- InSbS₂ (space group P4/mmm, no. 123): MACE-MPA-0 (machine-learned potential) elastic stiffness coefficient c44 4.10 GPa, Poisson's ratio (Voigt–Reuss–Hill average) 0.402, polycrystalline longitudinal sound velocity 3.706 km s⁻¹, transverse acoustic velocity v_T in polycrystalline form 1.503 km s⁻¹, Debye characteristic temperature from elastic data 176.5 K
- PtPd₂Cu (space group P4/mmm, no. 123): PET-MAD-S 1.6 (machine-learned potential) elastic stiffness coefficient c44 86.61 GPa, Poisson's ratio (Voigt–Reuss–Hill average) 0.353, polycrystalline longitudinal sound velocity 4.437 km s⁻¹, transverse acoustic velocity v_T in polycrystalline form 2.115 km s⁻¹, Debye characteristic temperature from elastic data 292.4 K
- SrFeSb2O6 (space group R3), on the lattice of CaFeSb2O6: MACE-MPA-0 (machine-learned potential) elastic stiffness coefficient c44 43.49 GPa, Poisson's ratio (Voigt–Reuss–Hill average) 0.344, polycrystalline longitudinal sound velocity 4.706 km s⁻¹, transverse acoustic velocity v_T in polycrystalline form 2.294 km s⁻¹, Debye characteristic temperature from elastic data 320.8 K
- Ti₆Cd₂P (space group P6̄2m, no. 189): PET-OMat-S (machine-learned potential) elastic stiffness coefficient c44 37.96 GPa, Poisson's ratio (Voigt–Reuss–Hill average) 0.357, polycrystalline longitudinal sound velocity 5.020 km s⁻¹, transverse acoustic velocity v_T in polycrystalline form 2.369 km s⁻¹, Debye characteristic temperature from elastic data 305.1 K
- silicon (space group I4/mmm, no. 139): PET-MAD-S 1.6 (machine-learned potential) elastic stiffness coefficient c44 5.55 GPa, Poisson's ratio (Voigt–Reuss–Hill average) 0.400; vs observed: Si (diamond, Fd-3m): Poisson's ratio 0.27 (single crystal, 300 K)
- PdNi₁₂Ag₃ (space group P4/mmm, no. 123): EAM (force field) elastic stiffness coefficient c44 62.29 GPa, Poisson's ratio (Voigt–Reuss–Hill average) 0.349, polycrystalline longitudinal sound velocity 4.417 km s⁻¹, transverse acoustic velocity v_T in polycrystalline form 2.128 km s⁻¹, Debye characteristic temperature from elastic data 305.7 K
- Ir₂Co₃Ag (space group P3m1, no. 156): PET-OMat-S (machine-learned potential) elastic stiffness coefficient c44 55.23 GPa, Poisson's ratio (Voigt–Reuss–Hill average) 0.295, polycrystalline longitudinal sound velocity 4.619 km s⁻¹, transverse acoustic velocity v_T in polycrystalline form 2.489 km s⁻¹, Debye characteristic temperature from elastic data 348.1 K
- cadmium telluride (space group R3̄m, no. 166): PET-OMat-S+D3(BJ) (machine-learned potential) elastic stiffness coefficient c44 9.39 GPa, Poisson's ratio (Voigt–Reuss–Hill average) 0.205; vs observed: CdTe (zincblende, F-43m): Poisson's ratio 0.41
- Nb₆C₃N (space group R3, no. 146): PET-MAD-S 1.6 (machine-learned potential) elastic stiffness coefficient c44 130.0 GPa, Poisson's ratio (Voigt–Reuss–Hill average) 0.283, polycrystalline longitudinal sound velocity 6.938 km s⁻¹, transverse acoustic velocity v_T in polycrystalline form 3.815 km s⁻¹, Debye characteristic temperature from elastic data 540.1 K
- TiBi2FeO6 (space group R3): MACE-MPA-0 (machine-learned potential) elastic stiffness coefficient c44 25.11 GPa, Poisson's ratio (Voigt–Reuss–Hill average) 0.378, polycrystalline longitudinal sound velocity 4.039 km s⁻¹, transverse acoustic velocity v_T in polycrystalline form 1.786 km s⁻¹, Debye characteristic temperature from elastic data 253.7 K
- U₂PdC₂ (space group I4/mmm, no. 139): MACE-MPA-0 (machine-learned potential) elastic stiffness coefficient c44 56.90 GPa, Poisson's ratio (Voigt–Reuss–Hill average) 0.322, polycrystalline longitudinal sound velocity 4.245 km s⁻¹, transverse acoustic velocity v_T in polycrystalline form 2.176 km s⁻¹, Debye characteristic temperature from elastic data 292.1 K
- NaBiSTe (space group R3m): SevenNet-0 (machine-learned potential) elastic stiffness coefficient c44 9.97 GPa, Poisson's ratio (Voigt–Reuss–Hill average) 0.314, polycrystalline longitudinal sound velocity 2.788 km s⁻¹, transverse acoustic velocity v_T in polycrystalline form 1.452 km s⁻¹, Debye characteristic temperature from elastic data 157.6 K
- Cu₅PdNi₂ (space group I4/mmm, no. 139): SevenNet-l3i5 (machine-learned potential) elastic stiffness coefficient c44 83.28 GPa, Poisson's ratio (Voigt–Reuss–Hill average) 0.361, polycrystalline longitudinal sound velocity 5.048 km s⁻¹, transverse acoustic velocity v_T in polycrystalline form 2.353 km s⁻¹, Debye characteristic temperature from elastic data 344.5 K
- Hf₅AlRh₄ (space group P4/mmm, no. 123): PET-OMat-S (machine-learned potential) elastic stiffness coefficient c44 46.09 GPa, Poisson's ratio (Voigt–Reuss–Hill average) 0.389
- NbCu₇ (space group Fm3̄m, no. 225): PBEsol elastic stiffness coefficient c44 87.40 GPa, largest single-site spin moment (m_max) 0.832 μ_B, Poisson's ratio (Voigt–Reuss–Hill average) 0.338, polycrystalline longitudinal sound velocity 5.143 km s⁻¹, transverse acoustic velocity v_T in polycrystalline form 2.546 km s⁻¹, Debye characteristic temperature from elastic data 367.4 K
- RhCo4 (space group I4/m): PET-OMat-S (machine-learned potential) elastic stiffness coefficient c44 126.3 GPa, Poisson's ratio (Voigt–Reuss–Hill average) 0.255, polycrystalline longitudinal sound velocity 5.124 km s⁻¹, transverse acoustic velocity v_T in polycrystalline form 2.937 km s⁻¹, Debye characteristic temperature from elastic data 428.3 K
- TiAg (space group P4/mmm): r2SCAN elastic stiffness coefficient c44 68.44 GPa
- SnAs4Se7 (space group P-3m1): rev-vdW-DF2 elastic stiffness coefficient c44 32.50 GPa, Poisson's ratio (Voigt–Reuss–Hill average) 0.230
- YRu2P2 (space group P4/nmm): PET-OMat-S (machine-learned potential) elastic stiffness coefficient c44 29.01 GPa, Poisson's ratio (Voigt–Reuss–Hill average) 0.394, polycrystalline longitudinal sound velocity 5.481 km s⁻¹, transverse acoustic velocity v_T in polycrystalline form 2.292 km s⁻¹, Debye characteristic temperature from elastic data 306.1 K
- Cu₃NbS₃Se (space group R3m, no. 160): PET-OMat-S (machine-learned potential) elastic stiffness coefficient c44 30.90 GPa, Poisson's ratio (Voigt–Reuss–Hill average) 0.239, polycrystalline longitudinal sound velocity 4.010 km s⁻¹, transverse acoustic velocity v_T in polycrystalline form 2.349 km s⁻¹, Debye characteristic temperature from elastic data 279.1 K
- Fe2Co5Ni (space group I4/mmm): PBEsol elastic stiffness coefficient c44 160.8 GPa, Poisson's ratio (Voigt–Reuss–Hill average) 0.303, polycrystalline longitudinal sound velocity 6.374 km s⁻¹, transverse acoustic velocity v_T in polycrystalline form 3.390 km s⁻¹, Debye characteristic temperature from elastic data 513.3 K
- lithium aluminum selenide (space group I4̄2d, no. 122): SevenNet-0 (machine-learned potential) elastic stiffness coefficient c44 27.21 GPa, Poisson's ratio (Voigt–Reuss–Hill average) 0.276, polycrystalline longitudinal sound velocity 4.240 km s⁻¹, transverse acoustic velocity v_T in polycrystalline form 2.358 km s⁻¹, Debye characteristic temperature from elastic data 271.1 K
- Nb₃Ta₂Mo₄ (space group P3̄m1, no. 164): r2SCAN elastic stiffness coefficient c44 96.93 GPa, Poisson's ratio (Voigt–Reuss–Hill average) 0.358, polycrystalline longitudinal sound velocity 5.298 km s⁻¹, transverse acoustic velocity v_T in polycrystalline form 2.489 km s⁻¹, Debye characteristic temperature from elastic data 325.7 K
- Li3MgMo2Pd18 (space group I4mm): SevenNet-0 (machine-learned potential) elastic stiffness coefficient c44 49.95 GPa, Poisson's ratio (Voigt–Reuss–Hill average) 0.376, polycrystalline longitudinal sound velocity 4.289 km s⁻¹, transverse acoustic velocity v_T in polycrystalline form 1.914 km s⁻¹, Debye characteristic temperature from elastic data 259.8 K